DFT results

## hexagonal Ag2Ba (No. 191)
DFT (r2SCAN) results
reflectance at 589 nm: 60.32 %
refractive index at a wavelength of 589 nm: 1.699
k at 589 nm: 3.137
k at 193 nm: 1.308

## hexagonal AsAuSr (No. 194)
optPBE-vdW results
reflectance at 589 nm: 51.23 %
refractive index at a wavelength of 589 nm: 4.222
k at 589 nm: 2.713
refractive index at a wavelength of 193 nm: 1.557
k at 193 nm: 1.669

## Ni2PdPtSi2 (P21/m), 2 + 2 superlattice
mBEEF results
reflectance at 589 nm: 54.11 %
refractive index at a wavelength of 589 nm: 3.055
k at 589 nm: 3.192
refractive index at a wavelength of 193 nm: 1.841
k at 193 nm: 1.976

## orthorhombic Au3Sn (No. 44)
LAK results
reflectance at 589 nm: 74.65 %
refractive index at a wavelength of 589 nm: 2.042
k at 589 nm: 4.792
refractive index at a wavelength of 193 nm: 1.258
k at 193 nm: 1.722

## trigonal Bi2NiSn (No. 156)
DFT (r2SCAN) results
reflectance at 589 nm: 53.06 %
refractive index at a wavelength of 589 nm: 2.600
k at 589 nm: 3.033
refractive index at a wavelength of 193 nm: 0.919
k at 193 nm: 1.781

## tetragonal Hf2Sn (No. 140)
DFT (r2SCAN) results
reflectance at 589 nm: 45.82 %
refractive index at a wavelength of 589 nm: 3.540
refractive index at a wavelength of 193 nm: 2.398
k at 193 nm: 2.804

## tetragonal NTa2Zr (No. 129)
LAK results
reflectance at 589 nm: 51.39 %
refractive index at a wavelength of 589 nm: 2.359
k at 589 nm: 2.851
refractive index at a wavelength of 193 nm: 2.108
k at 193 nm: 2.467

## orthorhombic Ga2HgNi2Zn (No. 47), m/n superlattice, m = 1, n = 1
r2SCAN+rVV10 results
reflectance at 589 nm: 38.15 %
refractive index at a wavelength of 589 nm: 2.336
k at 589 nm: 1.995
refractive index at a wavelength of 193 nm: 1.012
k at 193 nm: 1.998

## tetragonal Co8Cu2TaW (No. 115), m/n superlattice, m = 1, n = 1
v2-sregTM results
reflectance at 589 nm: 61.14 %
refractive index at a wavelength of 589 nm: 3.459
k at 589 nm: 3.965
refractive index at a wavelength of 193 nm: 1.002
k at 193 nm: 2.488

## orthorhombic Hf2Si2TaW (No. 31), m/n superlattice, m = 2, n = 2
r2SCAN+rVV10 results
reflectance at 589 nm: 53.06 %
refractive index at a wavelength of 589 nm: 3.664
k at 589 nm: 3.077
refractive index at a wavelength of 193 nm: 1.988
k at 193 nm: 2.091

## tetragonal AgBi2Cu2In (No. 115)
r2SCAN-L results
reflectance at 589 nm: 69.61 %
refractive index at a wavelength of 589 nm: 1.939
k at 589 nm: 4.109
refractive index at a wavelength of 193 nm: 0.817
k at 193 nm: 1.860

## orthorhombic CrN (chromium nitride) (No. 62)
DFT (PBEsol) results
remark: doubtful: two programs disagree under PBEsol
reflectance at 589 nm: 58.41 %
k at 589 nm: 3.591

## W3Pb (Pm-3n)
WC results
reflectance at 589 nm: 56.77 %
refractive index at a wavelength of 589 nm: 4.639
k at 589 nm: 3.335
refractive index at a wavelength of 193 nm: 2.173
k at 193 nm: 2.567

## CaAg2 (P6/mmm)
AM05 results
reflectance at 589 nm: 66.53 %
refractive index at a wavelength of 589 nm: 1.746
k at 589 nm: 3.651
refractive index at a wavelength of 193 nm: 0.935
k at 193 nm: 1.395

## tetragonal IrPbSn (No. 129), m/n superlattice, m = 1, n = 1
DFT (PBEsol) results
reflectance at 589 nm: 61.47 %
refractive index at a wavelength of 589 nm: 2.854
k at 589 nm: 3.843
refractive index at a wavelength of 193 nm: 1.281
k at 193 nm: 2.298

## tetragonal Ni4Pt (No. 87)
DFT (r2SCAN) results
reflectance at 589 nm: 69.61 %
refractive index at a wavelength of 589 nm: 2.476
k at 589 nm: 4.529
refractive index at a wavelength of 193 nm: 1.388
k at 193 nm: 1.751

## W6SnPb (F4132), 2 + 2 superlattice
DFT (PBEsol) results
reflectance at 589 nm: 54.84 %
refractive index at a wavelength of 589 nm: 4.332
k at 589 nm: 3.153
refractive index at a wavelength of 193 nm: 1.882
k at 193 nm: 2.266

## trigonal BrClH2O2PbSr (No. 156), m/n superlattice, m = 1, n = 1
HSE06+BSE results
reflectance at 589 nm: 12.90 %
refractive index at a wavelength of 589 nm: 2.121

## Sc2AlGaN4 (Pm), 3 + 3 superlattice
HSE06+BSE results
reflectance at 589 nm: 18.21 %
refractive index at a wavelength of 589 nm: 2.489

## monoclinic BiNiSbSn (No. 6), m/n superlattice, m = 1, n = 1
DFT-LDA results
reflectance at 589 nm: 51.83 %
refractive index at a wavelength of 589 nm: 2.645
k at 589 nm: 2.946
refractive index at a wavelength of 193 nm: 0.902
k at 193 nm: 1.850

## hexagonal Cu3Sn (No. 194)
DFT (r2SCAN) results
reflectance at 589 nm: 62.13 %
refractive index at a wavelength of 193 nm: 1.264
k at 193 nm: 2.101

## tetragonal Cr4Ga (No. 87)
r2SCAN-L results
reflectance at 589 nm: 63.54 %
refractive index at a wavelength of 589 nm: 4.820
k at 589 nm: 4.360
refractive index at a wavelength of 193 nm: 1.538
k at 193 nm: 2.316

## cubic IrMgTiZn (No. 216)
DFT (r2SCAN) results
reflectance at 589 nm: 56.06 %
refractive index at a wavelength of 589 nm: 3.656
k at 589 nm: 3.406
refractive index at a wavelength of 193 nm: 1.108
k at 193 nm: 2.152

## trigonal barium disilicide
WC results
reflectance at 589 nm: 43.47 %
refractive index at a wavelength of 589 nm: 3.495
k at 589 nm: 2.128
refractive index at a wavelength of 193 nm: 0.757
k at 193 nm: 2.185

## ZrTaNbN (P4mm), 1 + 1 superlattice
AM05 results
reflectance at 589 nm: 58.03 %
refractive index at a wavelength of 589 nm: 2.666
k at 589 nm: 3.460
refractive index at a wavelength of 193 nm: 1.576
k at 193 nm: 2.329

## LaRuIrAsSi (P4mm), 2 + 2 superlattice
DFT (PBEsol) results
reflectance at 589 nm: 45.94 %
refractive index at a wavelength of 589 nm: 3.538
k at 589 nm: 2.363
refractive index at a wavelength of 193 nm: 2.152
k at 193 nm: 2.129

## orthorhombic YSe2 (yttrium diselenide) (No. 71)
WC results
remark: doubtful
reflectance at 589 nm: 22.43 %
refractive index at a wavelength of 589 nm: 2.669
k at 589 nm: 0.549

## ScGaInAlN4 (P1), 2 + 2 superlattice
DD-r2SCANH results
reflectance at 589 nm: 15.60 %
refractive index at a wavelength of 589 nm: 2.305
k at 589 nm: 0.000
refractive index at a wavelength of 193 nm: 2.998
k at 193 nm: 1.260

## tetragonal CdMgTe2 (No. 123), m/n superlattice, m = 1, n = 1
DFT-LDA results
reflectance at 589 nm: 40.01 %
refractive index at a wavelength of 589 nm: 4.334
k at 589 nm: 0.668
refractive index at a wavelength of 193 nm: 1.258
k at 193 nm: 2.408

## orthorhombic CdInSi2Sr4 (No. 25), m/n superlattice, m = 1, n = 1
DFT (r2SCAN) results
reflectance at 589 nm: 43.80 %
refractive index at a wavelength of 589 nm: 2.854
k at 589 nm: 2.336
refractive index at a wavelength of 193 nm: 0.997
k at 193 nm: 1.571

## Ti6GeSb (Amm2), 1 + 1 superlattice
SCAN results
reflectance at 589 nm: 54.44 %
refractive index at a wavelength of 589 nm: 3.156
k at 589 nm: 3.231
refractive index at a wavelength of 193 nm: 1.552
k at 193 nm: 2.432

## Mo4Rh2CoNi (Pmm2), 1 + 1 superlattice
DFT (PBEsol) results
reflectance at 589 nm: 63.94 %
refractive index at a wavelength of 589 nm: 4.684
k at 589 nm: 4.432
refractive index at a wavelength of 193 nm: 0.998
k at 193 nm: 2.777